Simulation summary

At the r²SCAN level, Y2MgIn [No. 123] shows a real dielectric function ε_1(633 nm) of -2.3 and an absorptive part ε_2 of the complex permittivity for 633 nm light of 23.
At the r²SCAN level, pyrite-type NiP2 (remark: metallic, and in good metals electrons carry most of the heat) shows a K/μ of 1.30, a longitudinal acoustic velocity of 7.99 km/s, a shear wave velocity of 4.93 km/s, an average speed of sound of 5.43 km/s, a Debye characteristic temperature of 681 K and a minimum lattice thermal conductivity κ_min of 1.8 W/m-K.
At the r²SCAN level, V5GaSi2 [No. 140] shows a net magnetization of 0.00 Bohr magnetons per atom.
At the r²SCAN+rVV10 level, ZnSb2O3Cl2 [Pnma] shows an electron occupation of the 2p subshell per oxygen atom of 5.1, a normalized first moment of the occupied O 2p projected density of states about the VBM of -2.89 eV, an electron occupation of the 3p subshell per chlorine atom of 5.6 and a normalized first moment of the occupied Cl 3p projected density of states about the VBM of -1.64 eV.